Calculated properties

With transition-state theory on r2SCAN+rVV10, we obtain for the reaction Ta(NMe2)5 → Ta(NMe2)4* + NMe2* (Ta(NMe2)5 = pentakis(dimethylamido)tantalum) at a full inhibitor layer of (dimethylamino)trimethylsilane (bound by SiMe3(NMe2) → SiC5H14N* + ½ H2; 2.0 per nm²) on bare tungsten(110) (A = 1.48 nm², P = 10 Pa) (remark: not checked against measurements; a product has no bond to the surface, and might desorb; the inhibitors move aside, over an unknown barrier; with estimated vibrations) a log10 of the net rate per site in s⁻¹, ignoring competing reactions (150 °C) of -31.3, a log10 of the net rate per site in s⁻¹, ignoring competing reactions (250 °C) of -26.5 and a log10 of the net rate per site in s⁻¹, ignoring competing reactions (350 °C) of -23.4. Calculations on the reaction Ru(tmm)(CO)3 → Ru(tmm)(CO)2* + CO* (Ru(tmm)(CO)3 = tricarbonyl(trimethylenemethane)ruthenium) at a full inhibitor layer of methanethiol (bound by MeSH → CH3S* + ½ H2; 6.2 per nm²) on bare TiN(100) slab (A = 1.78 nm², P = 10 Pa) with transition-state theory on r2SCAN+rVV10 (remark: not checked against measurements; from a constrained structure, not a true saddle; the product can fall back, so it assumes a further step that takes 1 s; with estimated vibrations) yield a log10 of the net rate per site in s⁻¹, ignoring competing reactions (150 °C) of -25.4, a log10 of the net rate per site in s⁻¹, ignoring competing reactions (250 °C) of -23.1 and a log10 of the net rate per site in s⁻¹, ignoring competing reactions (350 °C) of -21.6. Calculations on the reaction O-H* + Ru(EtCp)2 → O-Ru(EtCp)* + EtCpH (Ru(EtCp)2 = bis(ethylcyclopentadienyl)ruthenium) on hydroxylated m-ZrO2(-111) slab carrying 4.5 bridging OH per nm² (A = 1.33 nm², P = 10 Pa) with transition-state theory on optB88-vdW//r2SCAN+rVV10 (remark: r2SCAN+rVV10 missed its lab check on sticking probabilities; an upper limit) yield a log10 of the net rate per site in s⁻¹, ignoring competing reactions (150 °C) of -8.5, a log10 of the net rate per site in s⁻¹, ignoring competing reactions (250 °C) of -7.2, a log10 of the net rate per site in s⁻¹, ignoring competing reactions (350 °C) of -6.3 and a log10 of the net rate per site in s⁻¹, ignoring competing reactions (450 °C) of -5.7. With transition-state theory on optB88-vdW//r2SCAN+rVV10, we obtain for the reaction O-H* + MoOCl4 → O-MoOCl3* + HCl at a full inhibitor layer of bis(dimethylamino)dimethylsilane (bound by SiMe2(NMe2)2 + H* → SiC4H12N* + C2H7N; 1.8 per nm²), less one molecule per cell, on a-Al2O3 with a surface OH coverage of 7.2 per nm² (A = 1.11 nm², P = 10 Pa) (remark: not checked against measurements; one patch of a glass that a learned potential made; other bonds change too; the slab has a lower form; with estimated vibrations) a log10 of the net rate per site in s⁻¹, ignoring competing reactions (250 °C) of 4.2, a log10 of the net rate per site in s⁻¹, ignoring competing reactions (400 °C) of 4.1 and a log10 of the net rate per site in s⁻¹, ignoring competing reactions (550 °C) of 4.0. Calculations on the reaction Ru(EtCp)(NC4H4) → C11H12NRu* + H* (by C-H scission; Ru(EtCp)(NC4H4) = (ethylcyclopentadienyl)(pyrrolyl)ruthenium) at a full inhibitor layer of acetic acid (bound by AcOH → C2H3O2* + ½ H2; 7.6 per nm²) on bare ruthenium(0001) (A = 1.57 nm², P = 10 Pa) with transition-state theory on r2SCAN+rVV10 (remark: not checked against measurements; an inhibitor lifts off the surface, over an unknown barrier; from a constrained structure, not a true saddle; includes a rearrangement of the surface; the final products' energy is unknown; the inhibitors move aside, over an unknown barrier; with estimated vibrations) yield a log10 of the net rate per site in s⁻¹, ignoring competing reactions (150 °C) of -69.6, a log10 of the net rate per site in s⁻¹, ignoring competing reactions (250 °C) of -56.6 and a log10 of the net rate per site in s⁻¹, ignoring competing reactions (350 °C) of -47.7. With transition-state theory on HSE06-D3(BJ)//r2SCAN+rVV10, we obtain for the reaction [C2H2N3]* + Ru(EtCp)2 → EtCp* + [C2H2N3]Ru(EtCp) (Ru(EtCp)2 = bis(ethylcyclopentadienyl)ruthenium) at a full inhibitor layer of 1,2,4-triazole (bound by triazole + OH* → C2H2N3* + H2O; 3.4 per nm²) on a-SiO2 with a surface OH coverage of 4.1 per nm² (A = 1.45 nm², P = 10 Pa) (remark: not checked against measurements; a higher saddle may lie on the way; from a constrained structure, not a true saddle; one patch of a glass that a learned potential made; the by-product is still bonded; the slab has a lower form; with estimated vibrations) a log10 of the net rate per site in s⁻¹, ignoring competing reactions (150 °C) of -35.1, a log10 of the net rate per site in s⁻¹, ignoring competing reactions (250 °C) of -29.0 and a log10 of the net rate per site in s⁻¹, ignoring competing reactions (350 °C) of -24.9. With transition-state theory on rev-vdW-DF2//r2SCAN+rVV10, we obtain for the reaction O-[C3H9Si]* + Ru(EtCp)2 → O-Ru(EtCp)* + [C3H9Si]EtCp (Ru(EtCp)2 = bis(ethylcyclopentadienyl)ruthenium) at a full inhibitor layer of (dimethylamino)trimethylsilane (bound by SiMe3(NMe2) + H* → SiC3H9* + C2H7N; 3.4 per nm²), less one molecule per cell, on a-TiO2 with a surface OH coverage of 4.1 per nm² (A = 1.46 nm², P = 10 Pa) (remark: not checked against measurements; one patch of a glass that a learned potential made; with estimated vibrations) a log10 of the net rate per site in s⁻¹, ignoring competing reactions (150 °C) of -41.3, a log10 of the net rate per site in s⁻¹, ignoring competing reactions (250 °C) of -33.7 and a log10 of the net rate per site in s⁻¹, ignoring competing reactions (350 °C) of -28.6. With transition-state theory on HSE06-D3(BJ)//r2SCAN+rVV10, we obtain for the reaction O-H* + Hf(NMe2)4 → O-Hf(NMe2)3* + HNMe2 (Hf(NMe2)4 = tetrakis(dimethylamido)hafnium) at a full inhibitor layer of methanesulfonic acid (bound by MeSO3H + OH* → CH3SO3* + H2O; 4.2 per nm²) on a-HfO2 with a surface OH coverage of 6.7 per nm² (A = 1.19 nm², P = 10 Pa) (remark: not checked against measurements; a surface atom is drawn up, over an unknown barrier; from a constrained structure, not a true saddle; one patch of a glass that a learned potential made; other bonds change too; the top may be a constrained point on the way into the layer; with estimated vibrations) a log10 of the net rate per site in s⁻¹, ignoring competing reactions (150 °C) of -13.3, a log10 of the net rate per site in s⁻¹, ignoring competing reactions (250 °C) of -12.2 and a log10 of the net rate per site in s⁻¹, ignoring competing reactions (350 °C) of -11.5.